Crystal	Theory	Remark	Work of separation [J/m²]
rhombohedral Ni3S2(21-31) grown on monoclinic BaTi2O5(10-1), fit 2	r2SCAN+rVV10	this method failed a lab check: work of separation	0.849